Computed values

With r²SCAN, we obtain for volume diffusion of Sn in BCC Mo (remark: this method missed its lab check) an energy difference between substitutional Sn and the most stable state of Sn there of 0.00 eV and an energy of the Sn_Mo–V_Mo pair relative to the most stable Sn state there of 2.40 eV.